| compound | space group | theory | remark | result | experiment |
|---|---|---|---|---|---|
| Ta5Pt intermetallic | Cmmm, orthorhombic | EAM (force field) | - | Hill-averaged shear modulus GH 61.50 GPa; modulus of elasticity (Hill average) 166.5 GPa; Poisson's ratio (Hill) 0.354; vL (polycrystal) 3.990 km s⁻¹; aggregate shear-wave velocity VS 1.899 km s⁻¹; θD^el 243.3 K | - |
| Al4In4N2As5P | Cm, monoclinic | PET-MAD-S 1.6 (machine-learned potential) | - | Hill-averaged shear modulus GH 34.66 GPa; modulus of elasticity (Hill average) 89.91 GPa; maximum phonon frequency at Γ (simulation cell) 572.9 1/cm; enthalpy of mixing ΔH_mix from the Amm2 end members In2Al2NAs3 and In2Al2NP3 3.378 meV atom⁻¹; Poisson's ratio (Hill) 0.297; Vickers hardness (empirical model) 5.233 GPa | - |
| Co2AuAgSn4 | C2/m | MACE-MPA-0 (machine-learned potential) | - | Hill-averaged shear modulus GH 36.07 GPa; modulus of elasticity (Hill average) 95.11 GPa; maximum phonon frequency at Γ (simulation cell) 204.0 1/cm; Poisson's ratio (Hill) 0.318; vL (polycrystal) 3.805 km s⁻¹; aggregate shear-wave velocity VS 1.964 km s⁻¹ | - |
| Pd5Cu2Sb (palladium copper antimonide) | I4/mmm, tetragonal | SevenNet-0 (machine-learned potential) | doubtful: it relaxed to a cell whose proportions differ from the given one's by over 8% | Hill-averaged shear modulus GH 35.58 GPa; modulus of elasticity (Hill average) 99.46 GPa; elastic constant C11 220.2 GPa; elastic constant C12 109.9 GPa; elastic constant C13 155.8 GPa; elastic constant C33 176.7 GPa | - |
| Hg3Cd2STe4 | Cm, monoclinic | PET-MAD-S 1.6 (machine-learned potential) | - | Hill-averaged shear modulus GH 12.40 GPa; modulus of elasticity (Hill average) 33.73 GPa; Poisson's ratio (Hill) 0.360; vL (polycrystal) 2.884 km s⁻¹; aggregate shear-wave velocity VS 1.347 km s⁻¹; θD^el 140.4 K | - |
| Ti2NbCo8Al intermetallic | Fmmm, orthorhombic | SevenNet-0 (machine-learned potential) | - | Hill-averaged shear modulus GH 51.85 GPa; modulus of elasticity (Hill average) 141.7 GPa; maximum phonon frequency at Γ (simulation cell) 326.5 1/cm; enthalpy of mixing ΔH_mix from the Pmmm end members Ti3Co8Al and Nb3Co8Al 6.435 meV atom⁻¹; Poisson's ratio (Hill) 0.366; vL (polycrystal) 5.595 km s⁻¹ | - |
| CaHfNi2 intermetallic | P4/mmm, tetragonal | SevenNet-0 (machine-learned potential) | - | Hill-averaged shear modulus GH 25.12 GPa; modulus of elasticity (Hill average) 67.35 GPa; elastic constant C11 121.4 GPa; elastic constant C12 60.18 GPa; elastic constant C13 47.00 GPa; elastic constant C33 92.54 GPa | - |
| CdMgSSe | Cm, monoclinic | PET-OMAD-S (machine-learned potential) | - | Hill-averaged shear modulus GH 14.85 GPa; modulus of elasticity (Hill average) 40.72 GPa; Poisson's ratio (Hill) 0.371; vL (polycrystal) 4.218 km s⁻¹; aggregate shear-wave velocity VS 1.913 km s⁻¹; θD^el 218.6 K | - |
| LiBaBiCl6 (lithium barium bismuth chloride) | P312, trigonal | r²SCAN | - | Hill-averaged shear modulus GH 8.73 GPa; modulus of elasticity (Hill average) 23.45 GPa; elastic constant C11 38.76 GPa; elastic constant C12 21.31 GPa; elastic constant C13 19.44 GPa; elastic constant C33 29.07 GPa | - |
| zircon-type scandium orthovanadate | I4_1/amd, tetragonal | r²SCAN | - | Hill-averaged shear modulus GH 51.94 GPa; modulus of elasticity (Hill average) 140.9 GPa; elastic constant C11 279.4 GPa; elastic constant C12 83.99 GPa; elastic constant C13 110.0 GPa; elastic constant C33 316.6 GPa | - |
| MgPb3Sn2Se6 (magnesium lead tin selenide) | P3m1, trigonal | PET-OMat-S (machine-learned potential) | - | Hill-averaged shear modulus GH 22.66 GPa; modulus of elasticity (Hill average) 58.63 GPa; elastic constant C11 70.79 GPa; elastic constant C12 29.25 GPa; elastic constant C13 38.60 GPa; elastic constant C33 72.59 GPa | - |
| rock-salt barium monotelluride | - | HSE06 | - | Hill-averaged shear modulus GH 17.66 GPa; modulus of elasticity (Hill average) 44.35 GPa; elastic constant C11 70.93 GPa; elastic constant C12 9.88 GPa; elastic constant C44 12.04 GPa; Poisson's ratio (Hill) 0.256 | - |
| Ba2Sn3O8 | C2/m | rigid-ion Morse (force field) | - | Hill-averaged shear modulus GH 33.96 GPa; modulus of elasticity (Hill average) 90.43 GPa; Poisson's ratio (Hill) 0.331; vL (polycrystal) 4.766 km s⁻¹; aggregate shear-wave velocity VS 2.394 km s⁻¹; θD^el 314.9 K | - |
| Pt3Ti3Ge2Si | P-62m, hexagonal | PET-OMat-S (machine-learned potential) | - | Hill-averaged shear modulus GH 56.41 GPa; modulus of elasticity (Hill average) 152.5 GPa; elastic constant C11 244.6 GPa; elastic constant C12 142.5 GPa; elastic constant C13 143.6 GPa; elastic constant C33 202.1 GPa | - |
| potassium tantalum oxide (KTaO3) | P4mm, tetragonal | PBEsol | - | Hill-averaged shear modulus GH 127.2 GPa; modulus of elasticity (Hill average) 315.2 GPa; elastic constant C11 453.2 GPa; elastic constant C12 77.39 GPa; elastic constant C13 81.15 GPa; elastic constant C33 427.4 GPa | KTaO3 (Pm-3m): shear modulus = 124 GPa, Young's modulus = 316 GPa |
| Cs4RbCuSb2 (cesium rubidium copper antimonide) | R-3m, rhombohedral | SevenNet-0 (machine-learned potential) | - | Hill-averaged shear modulus GH 6.86 GPa; modulus of elasticity (Hill average) 17.60 GPa; elastic constant C11 21.90 GPa; elastic constant C12 8.90 GPa; elastic constant C13 8.51 GPa; elastic constant C33 26.40 GPa | - |
| Ba2InGa3O8 (barium indium gallium oxide) | R-3m, rhombohedral | r²SCAN | - | Hill-averaged shear modulus GH 24.99 GPa; modulus of elasticity (Hill average) 70.59 GPa; Poisson's ratio (Hill) 0.412; vL (polycrystal) 5.220 km s⁻¹; aggregate shear-wave velocity VS 2.017 km s⁻¹; θD^el 282.3 K | - |
| Ta3NbMo4 | Im-3m | PBEsol | doubtful | Hill-averaged shear modulus GH 94.90 GPa; modulus of elasticity (Hill average) 252.2 GPa; elastic constant C11 420.5 GPa; Poisson's ratio (Hill) 0.329; vL (polycrystal) 5.352 km s⁻¹; aggregate shear-wave velocity VS 2.704 km s⁻¹ | - |
| RhAg2Au6 intermetallic | Immm, orthorhombic | PET-OMat-S (machine-learned potential) | - | Hill-averaged shear modulus GH 25.51 GPa; modulus of elasticity (Hill average) 71.90 GPa; maximum phonon frequency at Γ (simulation cell) 145.1 1/cm; enthalpy of mixing ΔH_mix from the I4/mmm end members RhAu8 and RhAg8 -37.31 meV atom⁻¹; Poisson's ratio (Hill) 0.409; vL (polycrystal) 3.232 km s⁻¹ | - |
| Y4As3Sb | Cmmm, orthorhombic | PET-MAD-S 1.6 (machine-learned potential) | - | Hill-averaged shear modulus GH 46.83 GPa; modulus of elasticity (Hill average) 114.6 GPa; Poisson's ratio (Hill) 0.223; vL (polycrystal) 4.833 km s⁻¹; aggregate shear-wave velocity VS 2.885 km s⁻¹; θD^el 321.3 K | - |
| Ir2CoNi | I4/mmm | MACE-MPA-0 (machine-learned potential) | - | Hill-averaged shear modulus GH 153.1 GPa; modulus of elasticity (Hill average) 392.2 GPa; elastic constant C11 464.0 GPa; elastic constant C12 217.6 GPa; elastic constant C13 224.2 GPa; elastic constant C33 424.2 GPa | - |
| IrAlO4 (iridium aluminum oxide) | I4_1md, tetragonal | MACE-MPA-0 (machine-learned potential) | - | Hill-averaged shear modulus GH 80.90 GPa; modulus of elasticity (Hill average) 211.8 GPa; elastic constant C11 344.9 GPa; elastic constant C12 69.61 GPa; elastic constant C13 120.7 GPa; elastic constant C33 358.9 GPa | - |
| CaMg5Sn6 intermetallic | C2/m, monoclinic | MACE-MPA-0 (machine-learned potential) | doubtful | Hill-averaged shear modulus GH 10.30 GPa; modulus of elasticity (Hill average) 28.56 GPa; Poisson's ratio (Hill) 0.386; vL (polycrystal) 3.362 km s⁻¹; aggregate shear-wave velocity VS 1.446 km s⁻¹; θD^el 167.4 K | - |
| LiCsTeBr6 | P312, trigonal | PBEsol | - | Hill-averaged shear modulus GH 4.51 GPa; modulus of elasticity (Hill average) 11.94 GPa; elastic constant C11 19.33 GPa; elastic constant C12 8.45 GPa; elastic constant C13 8.31 GPa; elastic constant C33 14.43 GPa | - |